Calculated properties

When lanthanum manganese titanium oxide (LaMn₃Ti₄O₁₂) (Im3̄) is calculated with r2SCAN+U, the states at the Fermi level is 0.14 per eV per atom.
We ran DFT-r2SCAN on intermetallic Mg₆Ga₃Sn (P2₁/c) and found that its states at the Fermi level is 0.24 per eV per atom.
We ran DFT-r2SCAN on intermetallic Y₁₀IrAl₃ (P6₃/mmc) and found that its states at the Fermi level is 0.90 per eV per atom.
When intermetallic CaMg₂Ag₄Zn (R3̄m) is calculated with DFT-r2SCAN, the states at the Fermi level is 0.33 per eV per atom.
We ran DFT-r2SCAN on intermetallic LaY₂In₂ (Cmcm) and found that its states at the Fermi level is 0.94 per eV per atom.
When strontium platinum nitride (Sr₆PtN) (C2/m) is calculated with r2SCAN+rVV10, the states at the Fermi level is 0.63 per eV per atom.
We ran DFT-r2SCAN on lanthanum platinum silver antimonide (La₂Pt₄AgSb₃) (P4̄m2) and found that its states at the Fermi level is 0.38 per eV per atom.
We ran DFT-r2SCAN on vanadium phosphide (VP₂) (C2/m) and found that its states at the Fermi level is 0.11 per eV per atom.
When lanthanum yttrium sulfide (La₄Y₃S₈) (C2/m) is calculated with r2SCAN+rVV10, the states at the Fermi level is 0.38 per eV per atom.
When molybdenum nitride (Mo₃N₂) (R3̄m) is calculated with DFT-r2SCAN, the states at the Fermi level is 0.51 per eV per atom.
We ran r2SCAN+rVV10 on lanthanum iridium telluride (La₂IrTe) (R3̄m) and found that its states at the Fermi level is 0.62 per eV per atom.
When intermetallic Hf₂NiIr₅ (Pbam) is calculated with DFT-r2SCAN, the states at the Fermi level is 0.56 per eV per atom.
We ran DFT-r2SCAN on yttrium hafnium germanide (Y₂HfGe₂) (P4/mbm) and found that its states at the Fermi level is 0.61 per eV per atom.
When scandium iron rhodium silicide (ScFeRhSi₂) (I4̄m2) is calculated with DFT-r2SCAN, the states at the Fermi level is 0.43 per eV per atom.
We ran DFT-r2SCAN on intermetallic Sc₃PtAg₂ (P4/mmm) and found that its states at the Fermi level is 0.65 per eV per atom.
We ran DFT-r2SCAN on Pr2Ni12P7 (P-6) and found that its states at the Fermi level is 0.44 per eV per atom.
When nickel sulfide (Ni₄S) (P4̄2₁c) is calculated with DFT-r2SCAN, the states at the Fermi level is 0.72 per eV per atom.
We ran DFT-r2SCAN on palladium arsenide (PdAs₂) (Pnnm) and found that its states at the Fermi level is 0.26 per eV per atom.
When intermetallic Sc₃Ag (Immm) is calculated with DFT-r2SCAN, the states at the Fermi level is 1.08 per eV per atom.
When intermetallic Ba₂Ag₇In (P4̄m2) is calculated with DFT-r2SCAN, the states at the Fermi level is 0.35 per eV per atom.
When SrPdCu (P-6m2) is calculated with DFT-r2SCAN, the states at the Fermi level is 0.33 per eV per atom.
We ran DFT-r2SCAN on cerium iridium boride (CeIr₃B₂) (P6/mmm) and found that its states at the Fermi level is 0.36 per eV per atom.
When intermetallic Sc₂FeZn₃ (R3̄m) is calculated with DFT-r2SCAN, the states at the Fermi level is 0.63 per eV per atom.
We ran DFT-r2SCAN on intermetallic Ti₈In (I4/mmm) and found that its states at the Fermi level is 0.92 per eV per atom.
When intermetallic Gd₂Ir₂Cu (Immm) is calculated with DFT-r2SCAN, the states at the Fermi level is 0.54 per eV per atom.
When barium lutetium technetium oxide (Ba₃Lu₂TcO₉) (P3̄m1) is calculated with DFT-r2SCAN, the states at the Fermi level is 0.14 per eV per atom.
We ran DFT-r2SCAN on Hf₃B₃C (Cmcm) and found that its states at the Fermi level is 0.25 per eV per atom.
We ran DFT-r2SCAN on yttrium cobalt platinum germanide (Y₂CoPt₄Ge₃) (P4̄m2) and found that its states at the Fermi level is 0.53 per eV per atom.
We ran DFT-r2SCAN on rhodium platinum germanide (RhPtGe₂) (Pmc2₁) and found that its states at the Fermi level is 0.16 per eV per atom.
When scandium hafnium nickel germanide (ScHf₂Ni₄Ge₄) (Immm) is calculated with DFT-r2SCAN, the states at the Fermi level is 0.54 per eV per atom.
When V6NiGa (Pm-3) is calculated with DFT-r2SCAN, the states at the Fermi level is 1.05 per eV per atom.
We ran DFT-r2SCAN on intermetallic CrRh₂Pt₈ (C2/m) and found that its states at the Fermi level is 1.19 per eV per atom.